DFT results

r2SCAN+U predicts that orthorhombic Ca2MnFeO5 (space group Pnma, #62) has a mean atoms-in-molecules (AIM) charge on Ca of 1.59 e, a mean atoms-in-molecules (AIM) charge on Mn of 1.82 e, a mean atoms-in-molecules (AIM) charge on Fe of 1.74 e and a mean atoms-in-molecules (AIM) charge on O of -1.35 e. r²SCAN gives cubic Ra2CaReO6 (space group Fm-3m, #225) a mean atoms-in-molecules (AIM) charge on Ra of 1.63 e, a mean atoms-in-molecules (AIM) charge on Ca of 1.57 e, a mean atoms-in-molecules (AIM) charge on Re of 2.82 e and a mean atoms-in-molecules (AIM) charge on O of -1.27 e.